We ran PBEsol on Mn4N (Pm-3m, cubic) (remark: doubtful) and found that its net magnetization is 0.30 Bohr magnetons per atom. When it is measured, the saturation moment per atom is 0.228 μB (fcc).
We ran LDA on Mo2V2S3Te5 (P3m1, trigonal) and found that its net magnetization is 0.11 Bohr magnetons per atom.
We ran r2SCAN on CoPt12Li3 (P4/mmm, tetragonal) and found that its net magnetization is 0.18 Bohr magnetons per atom.
When Er3GaO (Pm-3m) is calculated with r2SCAN, the net magnetization is 1.59 Bohr magnetons per atom.
We ran PBEsol on Mn3Si (Pm-3n, cubic) (pressurized to 2 GPa) and found that its net magnetization is 0.39 Bohr magnetons per atom.
We ran PBEsol on UNiP2 (P4/nmm, tetragonal) (under biaxial strain of +1.5% in the (001) plane) and found that its net magnetization is 0.25 Bohr magnetons per atom.
We ran r2SCAN on CaFeSi2 (Cmcm) (at 2.5 GPa) and found that its net magnetization is 0.00 Bohr magnetons per atom.
We ran PBEsol on Zr2Rh4FeNi (Cmmm, orthorhombic) and found that its net magnetization is 0.53 Bohr magnetons per atom.
When Co3Zn2B2 (Cmmm, orthorhombic) (AFM, alternating (001) planes) is calculated with r2SCAN, the net magnetization is 0.00 Bohr magnetons per atom.
We ran PBEsol+SOC on PrScOS2 (P4/nmm, tetragonal) and found that its net magnetization is 0.34 Bohr magnetons per atom.
We ran r2SCAN-L on RuFeP2 (P21/m, monoclinic) (biaxially strained by +1% in the (001) plane, cell otherwise fixed) and found that its net magnetization is 0.10 Bohr magnetons per atom.
When D03 Mn3Ga (Fm-3m, cubic) (pressurized to 4 GPa) is calculated with PBEsol, the net magnetization is 0.68 Bohr magnetons per atom. In experiments on Mn3Ga (cubic D0_3, Fm-3m), the saturation moment per atom is 0.133 μB (film, 300 K, on V-buffered MgO, possible atomic disorder).
When Mo3Co3Pt2 (Pmm2, orthorhombic) is calculated with EV93, the net magnetization is 0.61 Bohr magnetons per atom.
When Mg2MnWO6 (P21/c, monoclinic) is calculated with PBEsol, the net magnetization is 0.50 Bohr magnetons per atom.
We ran LDA on TiMnSe4 (C2/m, monoclinic) and found that its net magnetization is 0.46 Bohr magnetons per atom.
When IrF4 (Fdd2, orthorhombic) (pressurized to 5 GPa) is calculated with HSE12s, the net magnetization is 0.20 Bohr magnetons per atom.
When NaCrS2 (P-3m1) (on the lattice of NaRhS2) is calculated with LDA, the net magnetization is 0.75 Bohr magnetons per atom.
When RbPrSe2 (R-3m, rhombohedral) is calculated with PBEsol, the net magnetization is 0.50 Bohr magnetons per atom.
We ran r2SCAN on Co4NiAl3 (P4mm, tetragonal) (strained +1.12% in shear between [001] and [100]) and found that its net magnetization is 0.67 Bohr magnetons per atom.
We ran r2SCAN+rVV10 on Cu3Nb2S8 (P-3m1, trigonal) (using the Pd3Nb2S8 cell parameters) and found that its net magnetization is 0.23 Bohr magnetons per atom.
When Sc4PtCo2Ga (R-3m) is calculated with vdW-DF-cx, the net magnetization is 0.14 Bohr magnetons per atom.
We ran LDA on TiCoNi2Ge2 (P4mm) and found that its net magnetization is 0.23 Bohr magnetons per atom.
When FeCo3Ge (Cmcm, orthorhombic) (pressurized to 6 GPa) is calculated with r2SCAN, the net magnetization is 1.49 Bohr magnetons per atom.
When CoPdAu2In (P3m1, trigonal) (uniaxially strained by -2% along [0001]) is calculated with PBEsol, the net magnetization is 0.00 Bohr magnetons per atom.
We ran SCAN on Ti2Mn4Al3 (P-3m1, trigonal) and found that its net magnetization is 0.33 Bohr magnetons per atom.
When Fe2Co3Sn (P-3m1, trigonal) (using the Fe2Co3Ga cell parameters) is calculated with r2SCAN, the net magnetization is 1.77 Bohr magnetons per atom.
When PuGa2 (P6/mmm, hexagonal) (biaxially strained by +2.25% in the (11-20) plane, cell otherwise fixed) is calculated with mTASK, the net magnetization is 2.04 Bohr magnetons per atom.
We ran PBEsol on Mn6CN2 (P-31m, trigonal) (pressurized to 5 GPa) and found that its net magnetization is 1.14 Bohr magnetons per atom.
We ran PBEsol on Zn2Gd (Fd-3m, cubic) (uniaxially strained by +1% along [110]) and found that its net magnetization is 0.00 Bohr magnetons per atom.
We ran PBEsol on Sr2CuF6 (Cmce) (+0.5% uniaxial strain along [100]) and found that its net magnetization is 0.11 Bohr magnetons per atom.
When epsilon-Fe3N (spin-parallel state) is calculated with WC, the net magnetization is 1.47 Bohr magnetons per atom. Measurements on Fe3N (ε, P6322) find a saturation moment per atom of 1.49 μB (298 K).
When ErRu2GaC (Cmcm, orthorhombic) is calculated with HSE12s, the net magnetization is 0.79 Bohr magnetons per atom.